Simulation summary

We ran HSE06 on scandium orthoaluminate [#62] and found that its calculated direct gap Eg^dir is 6.66 eV, its crystallographic density Dx is 3.53 g/cm3 and its formation energy with respect to competing phases is 6 meV per atom. Experiment gives ScAlO3 (perovskite, Pnma) a density of 4.28 g/cm³.

When Cs2LiGaAs2 [#115] is calculated with HSE06+D3, the E_f is -0.67 eV per atom.

We ran r2SCAN on the Ta5WCrC5(110) surface [#129] and found that its surface energy is 1.95 J m-2.

We ran r2SCAN on the (10-12) surface of BiCoTeO6 [P-31c] (no spin) and found that its surface energy is 0.99 J m-2.

We ran r2SCAN on the In3GaO6(332) surface [#206] and found that its surface energy is 1.13 J m-2.

We ran r2SCANh on AuZn16Ge8Si8As31 [#1] and found that its magnetic moment is 0.00 μB per atom.

When the CeZnMoO6(001) surface [#18] (slab: large) is calculated with the study of adsorption in HSE06 (starting from r2SCAN's structures), the adsorption energy E_ads of OH calculated with the HSE06 hybrid functional is 2.42 eV.

We ran r2SCAN on K24Ir8O33 [Cmm2] (remark: the magnetic order is undecided) and found that its largest local moment is 0.66 Bohr magnetons, its saturation magnetization is 0.00 T and its min(E_non-FM) − EFM is -2 meV per magnetic atom.

When TlB2C6 [P6/mmm] is calculated with r2SCAN, the average volume per atom is 14.2 A^3/atom.

We ran r2SCAN on the Hf2NbC2(10-1) surface [#15] and found that its surface energy is 2.01 J m-2.

We ran r2SCAN+U on YCoO3 [P21/m] and found that its bulk modulus B0 is 175 GPa.

When the (100) surface of Y5Hf3N8 [P4/mmm] is calculated with r2SCAN, the surface energy is 1.21 J m-2.